Simulation summary

According to r²SCAN, bromine incorporated on the oxygen sublattice (Br_O) in ferroelectric lithium metatantalate has a Bader charge of the Br atom (defect charge +5) of 1.07 e, a Bader charge of the Br atom (defect charge +3) of 0.26 e and a Bader charge of the Br atom (defect charge +1) of -0.62 e.